[rMS-RPBEl] As2 La1 Ta1 in R-3m: D(E) averaged from about 0.2 eV below to about 0.2 eV above EF = 0.382 states/eV per atom, average electron speed at the Fermi level = 4.242 10⁵ m/s
[rSCAN] Ga1 Mn1 Pt1 Rh1 in F-43m: D(E) averaged from about 0.2 eV below to about 0.2 eV above EF = 0.300 states/eV per atom, average electron speed at the Fermi level = 6.615 10⁵ m/s, spin polarization near the Fermi level = 34.59 %, maximum local spin moment = 3.963 μ_B
[PBEsol] Ba2 Ge2 Rh1 Ru1 in P-4m2, +1% uniaxial strain along [100], other dimensions held: D(E) averaged from about 0.2 eV below to about 0.2 eV above EF = 0.593 states/eV per atom, energy relative to the unstrained structure = 0.943 meV atom⁻¹, longitudinal stress in uniaxial tension (+) or compression (−) = 1.183 GPa
[HSE06+D3(BJ)] 1T-VSe2, +1.6% biaxial strain in the (0001) plane, other dimensions held: D(E) averaged from about 0.2 eV below to about 0.2 eV above EF = 0.180 states/eV per atom, spin polarization near the Fermi level = 84.69 %, maximum local spin moment = 1.300 μ_B, energy relative to the unstrained structure = 4.817 meV atom⁻¹, mean in-plane stress (negative in compression) = 2.428 GPa
[r2SCAN+rVV10] Pt3PdSi2 in Cm: D(E) averaged from about 0.2 eV below to about 0.2 eV above EF = 0.446 states/eV per atom
[MS2] Hf1 Pt4 Si2 Y1 in P-6m2, on the lattice of YHfPt4Ga2: D(E) averaged from about 0.2 eV below to about 0.2 eV above EF = 0.188 states/eV per atom
[LDA] Ti2TaWN2 in P4mm: D(E) averaged from about 0.2 eV below to about 0.2 eV above EF = 0.807 states/eV per atom
[r2SCAN] Cu2 Rh1 Sc1 in P4/mmm: D(E) averaged from about 0.2 eV below to about 0.2 eV above EF = 0.188 states/eV per atom, polarization-averaged intraband plasma energy = 3.434 eV, unscreened plasma energy in the basal plane = 3.521 eV, intraband plasma frequency ωp (E ∥ c) = 3.252 eV, orientationally averaged ρλ figure of merit = 26.84 10⁻¹⁶ Ω m², ρ0λ within the basal plane = 25.29 10⁻¹⁶ Ω m²
[OFR2] Nb5 V3 in P4/mmm: D(E) averaged from about 0.2 eV below to about 0.2 eV above EF = 1.653 states/eV per atom
[r2SCAN] O2 Sc1 in P-1, +1% uniaxial strain along [001]: D(E) averaged from about 0.2 eV below to about 0.2 eV above EF = 0.314 states/eV per atom, energy relative to the unstrained structure = 0.468 meV atom⁻¹, longitudinal stress in uniaxial tension (+) or compression (−) = 1.385 GPa
[PBEsol] Zn4Pt2GaSi in P-6m2: D(E) averaged from about 0.2 eV below to about 0.2 eV above EF = 0.165 states/eV per atom, modulus of rigidity (Hill average) = 49.76 GPa, E_VRH = 133.8 GPa, elastic tensor component C11 = 246.6 GPa, elastic tensor component C12 = 160.0 GPa, elastic tensor component C13 = 55.76 GPa
[PBEsol] Ga2 Ir1 La1 Ru1 in I-4m2: D(E) averaged from about 0.2 eV below to about 0.2 eV above EF = 0.430 states/eV per atom, modulus of rigidity (Hill average) = 40.48 GPa, E_VRH = 109.9 GPa, elastic tensor component C11 = 181.8 GPa, elastic tensor component C12 = 112.6 GPa, elastic tensor component C13 = 97.37 GPa